Calculated properties

1. dissociation of adsorbed IrF6 into adsorbed IrF5 and F on Al/Ir-terminated IrAl(110) with 3.9 preadsorbed Al atoms per nm², slab area 1.02 × 10⁻¹⁴ cm² per cell: r²SCAN+rVV10//rev-vdW-DF2 (remark: the same calculation in rev-vdW-DF2 missed its lab check on clean surfaces' barriers; only an estimate, as no saddle converged) apparent activation barrier, referenced to the gas-phase reactant -8.38 eV
2. Cl/Ge(100) at a coverage of 3.1 nm⁻² (substrate initially bare with p(2×2) buckled dimers), recoil ejection of Cl from the surface, outermost Cl coordinated to 1 Ge of the surface, kicked straight out along the normal, lateral cell area 1.28 nm², 0 K: r2SCAN (remark: Bader's method divides the host's own bonds unreliably) mean Bader charge on the bonded Ge neighbors before the kick 0.47 e
3. Al3Sc [Pm-3m], Y dopant on an Al site, Δμi ≤ 0 and vacancy E_f ≥ 0 as the only bounds on the rich limits, no limits from other compounds: r2SCAN (remark: not checked against measurements) defect formation energy of dissolved Y, Al-rich chemical potentials, bulk Y reference 1.89 eV, defect formation energy of dissolved Y, Sc-rich chemical potentials, bulk Y reference 1.23 eV
4. amorphous In-Ga-Zn oxide (In:Ga:Zn = 3:1:1), O atom (of a hydroxyl; neighbours In at 2.18 Å (which has 6 O), In at 2.23 Å (5 O), In at 2.32 Å (5 O); H at 0.998 Å; 1.0 Å from the defect) at interstitial H (charge +1; as a hydroxyl; nearest metals In at 2.6 Å, Ga at 2.7 Å, In at 2.7 Å, In at 2.9 Å and In at 3.0 Å), 1 eV broadening, energy scale calibrated to ZnO's measured peak: LAK with a full core hole on r²SCAN geometries (remark: not checked against measurements; a learned potential made the glass) X-ray absorption cross-section σ at O K-edge peak 1 of 2 0.89 Mb, maximum cross-section σ_max of O K-edge absorption peak 2 of 2 1.22 Mb
5. antiferrodistortive SrTiO3, defect pair of a Sr vacancy and interstitial H, charge -1, Cs symmetry, local vibrational mode: the 2nd highest of 2, a bend or wag of H across its bond to O: HSE06 at r²SCAN's lattice (remark: the perfect host has unstable modes in r2SCAN) harmonic frequency 924 cm^-1
6. clean Ir(111) single-crystal surface, ordered monolayer of the phosphonic acid C11H25O4P (R-PO(OH)2 → RPO3H* + ½ H2, R = 11-hydroxyundecyl), coverage 3.93 molecules nm⁻², 1 per surface cell: optB88-vdW on rev-vdW-DF2 geometries (remark: this kind of calculation missed its lab check; such changes were mostly too negative; noisy by about 0.05 eV) work-function modification Δϕ due to the coating -1.87 eV
7. N_Si + H near the HfO2/Si(001) interface, 2.1 Å deep in Si, interface 1, top HfO2/Si(001) interface: r2SCAN (remark: one site in one model; its depth differs with its charge; includes a wider rearrangement of the stack; not checked against measurements) binding energy referenced to interstitial hydrogen 7.9 Å inside the silicon (positive when bound, Fermi level at the silicon valence band edge) 1.73 eV
8. an intermediate of the gas-phase protolysis MoCp2Cl2 + N2H4 → Mo(NH2NH)Cp2Cl + HCl, singlet, whose only reacting bonds are the old H-N and the new Mo-N: ωB97X-D3(BJ) distance between the Mo and Cl atoms whose bond is broken in the reaction 3.92 Å, molybdenum-chlorine bond order from Mayer analysis for the bond that the reaction breaks 0.07, distance between the H and N atoms whose bond is broken in the reaction 1.06 Å, hydrogen-nitrogen bond order from Mayer analysis for the bond that the reaction breaks 0.80, Mo–N separation for the bond created by the reaction 2.20 Å, Mayer bond index of the Mo-N bond that the reaction creates 0.69